We ran r2SCAN meta-GGA on BaCu4Sb2 (Cmmm) and found that its lowest optical phonon at the zone centre (negative if imaginary) is -46.65 cm⁻¹. We ran r2SCAN meta-GGA on trigonal CaCdO2 (P3_121, No. 152) (on the lattice of SrCdO2) and found that its lowest optical phonon at the zone centre (negative if imaginary) is 71.91 cm⁻¹, its mean electronic relative permittivity is 4.037 and its long-wavelength refractive index (mean over directions) is 2.009. We ran GGA-PBEsol on hexagonal Ti2Al (P6_3/mmc, No. 194) and found that its lowest optical phonon at the zone centre (negative if imaginary) is 125.6 cm⁻¹. When 3R-MoS2 (+2% uniaxial strain along [1-100]) is calculated with rVV10, the lowest optical phonon at the zone centre (negative if imaginary) is 265.6 cm⁻¹. We ran SevenNet-l3i5 (machine-learned potential) on tetragonal HfZrInGa (P4mm, No. 99) (remark: doubtful: it relaxed to a cell whose proportions differ from the given one's by over 8%) and found that its lowest optical phonon at the zone centre (negative if imaginary) is 79.38 cm⁻¹. We ran PET-OMat-S (machine-learned potential) on orthorhombic Cr4Pd (Fmmm, No. 69) and found that its lowest optical phonon at the zone centre (negative if imaginary) is -95.59 cm⁻¹. When rhombohedral SrPbSn2O6 (R3, No. 146) (+1.6% uniaxial strain along [0001]) is calculated with r2SCAN meta-GGA, the lowest optical phonon at the zone centre (negative if imaginary) is 92.78 cm⁻¹, the mean electronic relative permittivity is 4.226, the long-wavelength refractive index (mean over directions) is 2.056 and the birefringence (extraordinary less ordinary index) is -0.033. We ran HSE06 hybrid DFT on orthorhombic Sc2ZrN3 (Immm, No. 71) (-1% uniaxial strain along [010]) and found that its lowest optical phonon at the zone centre (negative if imaginary) is 218.6 cm⁻¹.